DFT results

SCAN gives a pyrite-type CdS2(0 0 1) slab in Pa-3, No. 205 (film thickness 15.7 Å) (remark: doubtful: it includes the strain energy of another functional's geometry) a surface energy σ of 0.3 J/m2.
DFT (PBE) predicts that PbCs2GeBr6 in I4/m, No. 87 (remark: doubtful: the cell and its end members may not have kept one structure) has a mixing enthalpy with respect to I4/mcm CsPbBr3 and I4/mcm CsGeBr3 of 4.273 meV per atom.
DFT (PBE) gives a SnGa(10-10) slab in P6_3/mmc, No. 194 (film thickness 11.5 Å) a work function φ of 3.9 eV.
PBE+D3(BJ) predicts that a neutral Cs self-interstitial in PbCs2O3 in Cmcm, No. 63 (supercell size: 36 atoms, reference: pure elements) (remark: doubtful: it includes the strain energy of another functional's geometry) has a formation enthalpy of 1.8 eV.
DFT (PBE) gives an ordered SnS0.5Se0.5(11-20) slab in R-3m, No. 166 (film thickness 10.5 Å) a work function φ of 4.2 eV.
SevenNet-l3i5 (machine-learned potential) gives an alpha-Pt2Si(1 0 0) slab (film thickness 3.9 Å) (remark: doubtful) a surface energy σ of 1.2 J/m2.
SevenNet-l3i5 (machine-learned potential) gives a neutral vacancy on the O sublattice (next to 2 Hf) in ordered Hf0.75Zr0.25O2 in P-42m, No. 111 (supercell size: 24 atoms, reference: pure elements) a formation enthalpy of 6.4 eV.
DFT (PBE) predicts that a neutral vacancy on the Sn sublattice in ordered Sn0.2Si0.8C in R3m, No. 160 (supercell size: 40 atoms, reference: pure elements) has a formation enthalpy of 3.7 eV.
DFT-LDA predicts that a MoN(1 0 1) slab in I4/mmm, No. 139 (film thickness 5.5 Å) (remark: doubtful: it includes the strain energy of another functional's geometry) has a surface energy σ of 2.4 J/m2.
PBE+D3(BJ) predicts that a free-standing 2D crystal of TiS2 in P-3m1, No. 164 (5 monolayers) has a cleaving energy of 0.6 J/m2.
DFT (PBEsol) gives chalcopyrite BeSiN2 a computed widest band gap in the vicinity of the Fermi level of 3.413 eV and a computed HOMO-LUMO energy gap ΔE_HL of 3.413 eV.
DFT-LDA predicts that a sheet of BiSbS3 in R3m (2 layers) (remark: doubtful) has an ionization potential (IP) of 6.1 eV.
PET-MAD-S 1.6 (machine-learned potential) predicts that SnZrHf2S8 in C2/m, No. 12 has a G_Hill of 28.13 GPa, a Young's modulus (Voigt–Reuss–Hill average) of 69.89 GPa, a frequency of the highest optical mode at Γ in the computed cell of 329.6 1/cm and a mixing enthalpy with respect to Imma HfSnS4 and Imma HfZrS4 of 5.032 meV per atom.
DFT (PBE) gives a GeNiSi(1 1 0) slab in F-43m, No. 216 (film thickness 9.9 Å) a surface energy σ of 0.9 J/m2.
SevenNet-l3i5 (machine-learned potential) predicts that GaIn2Sb3 in Pm, No. 6 has a G_Hill of 13.76 GPa, a Young's modulus (Voigt–Reuss–Hill average) of 36.33 GPa, a Poisson's ratio (Voigt–Reuss–Hill average) of 0.321 and an empirically estimated Vickers hardness of 2.077 GPa.
SevenNet-l3i5 (machine-learned potential) predicts that BiSb5Te5Se in P3m1, No. 156 (remark: doubtful: it includes the strain energy of another functional's geometry) has a heat of formation of -0.1 eV/atom.
PBE+D3(BJ) predicts that PtSSe in P2_1/m, No. 11 has a heat of formation of -0.4 eV/atom.
DFT (PBE) predicts that Au at the Mg position (next to 8 Mg) in Mg3Ca in Fm-3m, No. 225 (1-in-24 replacement) (remark: doubtful: it includes the strain energy of another functional's geometry) has a substitutional energy of -0.6 eV.
GFN1-xTB (tight binding) predicts that a neutral Se self-interstitial in ordered PtS0.4Se1.6 in P-3m1, No. 164 (45 atoms per supercell) has an average DOS within approximately ±0.4 eV of the Fermi level of 0.346 states/eV per atom.
DFT (PBE) predicts that C at the N position (site 6 of 8) in ordered Ge0.5Si2.5N4 in Pm, No. 6 (1-in-24 replacement) has a lattice parameter along the a axis of 7.723 Å, a length of lattice vector b of 2.968 Å, a cell parameter along the c axis of 7.774 Å, a mean dopant–neighbour distance over the 3 closest atoms of 1.834 Å and a change in cell volume per atom of 0.882 %.
DFT (PBE) gives RbKNO8Br in F222, No. 22 a V/N of 17 Å^3/atom.
r2SCAN meta-GGA gives neutral interstitial H in ordered Hf0.75Ti0.25O2 in I-42m, No. 121 (24 atoms per supercell) a computed widest band gap in the vicinity of the Fermi level of 3.536 eV and a computed HOMO-LUMO energy gap ΔE_HL of 0.039 eV.
DFT (PBEsol) gives SnTiGe4Si2O16 in Pmm2, No. 25 a V/N of 10 Å^3/atom.
r2SCAN+rVV10 predicts that a (110) film of GaAs (about 10 Å thick, with Sb for the outermost As) has an electron affinity χ of 4.1 eV.